Simulation summary

| Crystal | Symmetry | Case | Functional | Result |
|---|---|---|---|---|
| rutile GeO2 | P42/mnm | +1.6% uniaxial strain along [100], other dimensions held | DFT (PBE) | mean nearest-neighbour distance 1.903 Å; min. Ge–1NN distance 1.903 Å; distance from germanium to the furthest atom in its first coordination sphere 1.971 Å |
| BaSrSi4 | I-4m2 | +1.5% biaxial strain in the (001) plane, other dimensions held | DFT (PBEsol) | mean nearest-neighbour distance 2.646 Å; min. Si–1NN distance 2.317 Å; distance from silicon to the furthest atom in its first coordination sphere 2.549 Å |
| Ge1 S1 | - | freestanding sheet | DFT (PBEsol) | mean nearest-neighbour distance 2.380 Å; z$_{max}$ − z$_{min}$ of the atomic positions 2.401 Å; cell length a 3.753 Å; lattice parameter b 3.975 Å; mean distance between the sulfur site and the 3 closest atoms 2.473 Å |
| pyrite-type MgTe2 | Pa-3 | +3% biaxial strain in the (111) plane, other dimensions held | DFT (PBEsol) | mean nearest-neighbour distance 2.850 Å; min. Mg–1NN distance 2.981 Å; distance from magnesium to the furthest atom in its first coordination sphere 3.010 Å |
| AlInN2 | Pm | on the lattice of ScInN2 | DFT (PBEsol) | mean nearest-neighbour distance 2.045 Å; mean distance between the aluminum site and the 6 closest atoms 2.246 Å |
| S2 Ti1 | - | freestanding sheet | DFT (PBEsol) | mean nearest-neighbour distance 2.402 Å; z$_{max}$ − z$_{min}$ of the atomic positions 2.850 Å; cell length a 3.350 Å; mean distance between the titanium site and the 6 closest atoms 2.402 Å |
| Sr2CuCl4I2 | I4/mmm | at 3 GPa | r2SCAN meta-GGA | mean nearest-neighbour distance 2.555 Å |
| I2 Pb1 | - | freestanding sheet, strained +1% along both in-plane axes | DFT (PBEsol) | mean nearest-neighbour distance 3.221 Å; z$_{max}$ − z$_{min}$ of the atomic positions 3.671 Å; min. Pb–1NN distance 3.221 Å; distance from lead to the furthest atom in its first coordination sphere 3.221 Å |